{"compound": "nickel vanadium sulfide NiV₂S₄", "space_group": "C2/m, No. 12", "method": "r²SCAN", "V/N [Å3/atom]": 16}
{"compound": "cesium sodium holmium chloride Cs₂NaHoCl₆", "space_group": "Fm3̄m, No. 225", "method": "r²SCAN+rVV10", "V/N [Å3/atom]": 30}
{"compound": "Os-Ag-Ga-Al compound Os₂AgGaAl₂", "space_group": "P4mm, No. 99", "method": "r²SCAN", "V/N [Å3/atom]": 14}
{"compound": "barium thorium carbide Ba₂ThC₆", "space_group": "Cmmm, No. 65", "method": "r²SCAN+rVV10", "V/N [Å3/atom]": 20}
{"compound": "TlCuRh2Se4", "space_group": "R3m", "method": "r²SCAN+rVV10", "V/N [Å3/atom]": 20}
{"compound": "Ba-Cu compound BaCu", "space_group": "R3̄m, No. 166", "method": "r²SCAN", "V/N [Å3/atom]": 36}
{"compound": "cerium iridium antimonide CeIrSb", "space_group": "Pnma, No. 62", "method": "GGA-PBEsol", "V/N [Å3/atom]": 21}
{"compound": "praseodymium orthogallate (PrGaO₃)", "space_group": "R3̄c, No. 167", "method": "GGA-PBEsol", "V/N [Å3/atom]": 12}
{"compound": "U-Co-Sn compound UCoSn", "space_group": "P6̄2m, No. 189", "method": "r²SCAN", "V/N [Å3/atom]": 20}
{"compound": "sodium lutetium bromide Na₃LuBr₆", "space_group": "P2₁/c, No. 14", "method": "r²SCAN+rVV10", "V/N [Å3/atom]": 28}
{"compound": "thulium disulfide (TmS₂)", "space_group": "P2₁/c, No. 14", "method": "r²SCAN", "V/N [Å3/atom]": 19}
{"compound": "CaMg2S3", "space_group": "P-3m1", "method": "r²SCAN+rVV10", "V/N [Å3/atom]": 19}